Calculations on vacancy-assisted La migration in Ru2Al3 (space group I4/mmm, No. 139) (Al-site species + V_Al pair, chemical-potential range cut off by elemental precipitation or spontaneous vacancies, stability against other compounds not imposed) with r2SCAN meta-GGA (remark: this method missed its lab check; diffusion in real samples may be far faster) yield a Ru-rich activation energy for diffusion via equilibrium vacancies of 3.00 eV and an Al-rich activation energy for diffusion via equilibrium vacancies of 4.28 eV.
With HSE06 hybrid DFT, we obtain for an O–Zr defect pair (O(i)–Zr(La)) in A-lanthanum oxide (charge 0, spin 1/2, about Cs symmetry, nucleus: O with 1 O at 2.12 Å and 5 La at 2.42 to 2.99 Å, with the most spin) (remark: this charge is never the stable one) a smallest-magnitude principal value of the ¹⁷O hyperfine tensor of -26.1 MHz, an oxygen-17 hyperfine interaction tensor eigenvalue with the middle absolute value of -26.1 MHz, a largest-magnitude principal value of the ¹⁷O hyperfine tensor of -259 MHz and a core spin-polarisation contribution to A_iso(¹⁷O) of 67.9 MHz.
With PBEsol ΔSCF on r2SCAN+rVV10 geometries, we obtain for a surface Co atom (bonded to 9 Co, and to C of the adsorbate; 0.1 Å above the adsorbate-free surface's top heavy atom; one of 5 alike) beside the adsorbed product of the step ZnEt* → Zn* + Et* (earlier: ZnEt2 dissociates at its bond to Et) on pristine Co(0001) (1.19 nm⁻² coverage) (remark: its lab check passed, but had no case like this; its calibration, in a metal, may not carry over; the product may have lower forms; about the mean of a spin-split line) a BE(Co 2p3/2) relative to the Fermi edge with single-line experimental calibration of 778.19 eV.
Calculations on an O atom (bonded to 2 Ga and 1 Zn; to 2 Ga and 2 Zn without the defect; 2.79 Å from the defect) at an O vacancy holding one H (charge -1; as H on metal; the missing O was bonded to 1 Ga and 2 Zn; nearest metals Ga at 1.7 Å, Zn at 2.0 Å, Zn at 2.3 Å, Zn at 2.8 Å and Ga at 3.6 Å) in amorphous Ga-Zn-O with Ga:Zn = 1:1 with LAK on r2SCAN geometries (remark: such values missed their lab check; a learned potential made the glass; it may ionize in a larger cell; metals trap two of the electrons) yield a ¹⁷O quadrupole coupling C_Q (eQV_zz/h) of 5.17 MHz.
Calculations on an ordered monolayer of the amine C8H19N (R-NH2 → RNH2*, R = octyl) on pristine Rh(111) (4.02 molecules per square nanometre, with 1 in the computational cell) with BEEF-vdW on rev-vdW-DF2 geometries (remark: this kind of calculation missed its lab check; such changes were mostly too negative) yield a work function change upon coating of -2.80 eV.
Calculations on Lu2Ni2Al (space group Immm, No. 71) ((101) surface orientation, in-plane transport direction orthogonal to [11-1], no grain boundaries, purely diffuse surface scattering) with r2SCAN + a Boltzmann size-effect model (remark: not checked against measurements; its bulk resistivity comes from a calculation that missed its lab check) yield a square-wire resistivity at 295 K and 5 nm linewidth of 96.3 uOhm cm, a square-wire resistivity at 295 K and 10 nm linewidth of 66.9 uOhm cm and a square-wire resistivity at 295 K and 20 nm linewidth of 52.0 uOhm cm.
Calculations on an O atom (bonded to 3 Ga; 2.80 Å from the defect) at interstitial H (charge -1; as H on metal; nearest metals Ga at 1.5 Å, Zn at 2.0 Å, Ga at 3.0 Å, Ga at 3.3 Å and Ga at 3.3 Å) in amorphous Ga-Zn-O with Ga:Zn = 5:1 with r2SCAN meta-GGA (remark: such values missed their lab check; a learned potential made the glass; usually not the lowest form at this charge; includes a lasting rearrangement of the glass) yield a ¹⁷O quadrupole coupling C_Q (eQV_zz/h) of 4.75 MHz and an EFG asymmetry parameter η of 0.10.
With optB88-vdW//rev-vdW-DF2, we obtain for the reaction Cu(P(CH3)3)(acac)* → Cu(CH3C(O)CHC(CH2)O)(P(CH3)3)* + H* on Al-terminated θ-CuAl2(001) precovered with 1.6 acac per nm² (1.83 nm² cell, acac: acetylacetonate) (remark: the same calculation in rev-vdW-DF2 missed its lab check on clean surfaces' barriers; the surface itself rearranges; any barrier to entering the layer is left out) a transition-state energy referenced to the vapor-phase reactant of -2.41 eV.
With PBEsol on HSE06 geometries, we obtain for an Y–Y defect pair (Y(Al)–Y(Al)) in alpha-alumina (charge -1, spin 1/2, about C1 symmetry, nucleus: O with 2 Al at 1.79 to 1.94 Å and 2 Y at 2.08 to 2.18 Å, 2.08 Å from the atom with the most spin) an isotropic hyperfine parameter a for ¹⁷O of -1.77 MHz, a uniaxial hyperfine constant b of the oxygen-17 nucleus (A∥ = a + 2b) of -2.78 MHz, a ¹⁷O quadrupole coupling constant of -4.08 MHz and an atomic spin population (Voronoi partitioning) of 0.054 electrons.
With PBEsol ΔSCF on r2SCAN+rVV10 geometries, we obtain for a C atom (bonded to 3 H and C; one of 4 alike) of intact adsorbed Zr(NEtMe)4 on bare Cu(111) (coverage 0.67 per nm²) (remark: its lab check passed, but had no case like this; the hole is probably overscreened in this small cell; a charge-transfer final state, so the main line may lie higher) a BE(C 1s) relative to the Fermi edge with single-line experimental calibration of 285.61 eV.
With optB88-vdW on rev-vdW-DF2 geometries, we obtain for an ordered monolayer of the carboxylic acid C12H24O3 (R-COOH → RCOO* + H*, R = 11-hydroxyundecyl, H* on a surface anion) on bare m-HfO2(001) surface (2.53 molecules per square nanometre, with 2 in the computational cell) (remark: not checked against measurements; the surface may rebuild to a lower form; includes a rearrangement of the surface) an energy of reaction per attached molecule starting from the unfunctionalised substrate and the gas (negative if downhill) of -3.87 eV.
Calculations on a C atom occupying an Al lattice site (C(Al)) in InAl3As4 (space group P-43m, No. 215) (alloy with an ordered atomic arrangement) with r2SCAN meta-GGA yield an unpaired-spin count for q = +1 of 0.0, an unpaired-spin count for q = 0 of 1, an unpaired-spin count for q = -1 of 0.0, an unpaired-spin count for q = -2 of 1, a C local moment for q = 0 (PAW sphere) of 0.14 μ_B and a C local moment for q = -2 (PAW sphere) of 0.35 μ_B.
Calculations on layered hexagonal phase of GaN containing zinc at 4.17% and germanium at 4.17% of the cation sites, constrained to stay flat (zero pressure, one Ga44Zn2Ge2N48 SQS) with HSE06 on r2SCAN+rVV10 geometries (remark: this method missed its lab check) yield a theoretical E_gap (counting any defect levels) of 2.63 eV.
Calculations on the reaction WCl6* → WCl5* + Cl* on Si-terminated tetragonal WSi2(112) precovered with 4.8 CH3 per nm² (1.24 nm² cell) with harmonic transition-state theory on rev-vdW-DF2 (remark: this method missed its lab check on clean surfaces' barriers; the barrier may be too high, as the path starts above the reactants' lowest state; the layer rearranges into a higher form than its reference, and a lower one may exist; any barrier to entering the layer is left out) yield a log10 of the reactive sticking probability at 300 °C, assuming no blocking by the layer of -1.7.
With GGA-PBEsol, we obtain for the band of the bend of CH bonded to three C (mixed with the motion of the slab's own bonds; 8 modes per cell) at the reacting site after the step C-H* + Hf(NMe2)4 → C-Hf(NMe2)3* + HNMe2 on diamond(111), with one H on each top C atom (0.9 nm² cell) (remark: the product may have lower forms) an ω_harm (intensity-weighted mean) of 1205 cm-1.
Calculations on an O atom (bonded to 3 In; 3.27 Å from the defect) at interstitial H (charge -1; as H on metal; nearest metals Ga at 1.6 Å, In at 2.9 Å, In at 3.1 Å, Zn at 3.2 Å and In at 3.3 Å) in amorphous oxide with a metal composition of In:Ga:Zn = 10:1:1 with HSE06 on r2SCAN geometries (remark: such values missed their lab check; a learned potential made the glass; the structure isn't a minimum in HSE06; usually not the lowest form at this charge) yield a ¹⁷O quadrupole coupling C_Q (eQV_zz/h) of 6.07 MHz.